{"formula": "lone Fe ad-atom on Ni(111)", "xc": "RPBE", "nearest-neighbor Ni distance at the lowest-energy site [angstrom]": 2.29, "vertical adatom height in the most favourable adsorption site, referenced to the clean surface's outermost atom [angstrom]": 1.75, "QTAIM (Bader) charge at the minimum-energy site [e]": 0.36, "adatom local spin magnetic moment, magnitude, by Hirshfeld analysis at the energetically most favourable site [Bohr magnetons]": 3.40, "hcp versus fcc hollow energy difference, hcp minus fcc [eV]": -0.031}